| crystal | space group | case | theory | EA [eV] |
|---|---|---|---|---|
| AlB2P2As | C2, no. 5 | (1 0 0) slab, 10.3 Å thin film | r²SCAN | 4.2 |